Calculated properties

* Ag3CuS2 in I41/a, +0.8% biaxial strain in the (001) plane: GGA-PBEsol onset of strong absorption (10 per μm) 1.703 eV, reflectance at 589 nm 41.40 %, refractive index at 589 nm 4.156, refractive index at 193 nm 1.730, extinction coefficient at 193 nm 1.730
* Ge-III, +3% biaxial strain in the (100) plane: mBJ onset of strong absorption (10 per μm) 1.324 eV, reflectance at 589 nm 59.06 %, refractive index at 589 nm 5.826, extinction coefficient at 589 nm 3.213, refractive index at 193 nm 0.852, extinction coefficient at 193 nm 2.446; vs measured: unstrained Ge (diamond, Fd-3m): refractive index = 4 (298 K)